Simulation summary

With HSE06+D3(BJ), we obtain for monoclinic Sn₂TeSe₄S₂ (C2, no. 5) a volume of 24.2 Å³ per atom.